formula & symmetry & case & functional & remark & result \\
\hline
bunsenite (NiO) & - & $\mathrm{Br_{O}}$ defect, substituted fraction x = 1/16 & SOGGA & not the ground state & total spin moment m$_s$ of the cell 23.06 μB; maximum spin magnetic moment on a single atom 1.464 μB \\
TaGaSr$_2$O$_6$ & Fm$\bar{3}$m & $\mathrm{P_{O}}$ defect, substituted fraction x = 1/18 & HSE & doubtful & total spin moment m$_s$ of the cell 1 μB; maximum spin magnetic moment on a single atom 0.451 μB \\
CdO & Pmmn & $\mathrm{Va_{Cd}}$ (q = 0) defect (site 2 of 2), simulation box of 24 atoms & HLE17 & - & total spin moment m$_s$ of the cell 2 μB; maximum spin magnetic moment on a single atom 0.477 μB \\
Co4N & Pm-3m & Cd substituting for Co (12-fold site), 1 in 32 & GGA-PBEsol & doubtful & total spin moment m$_s$ of the cell 45.86 μB \\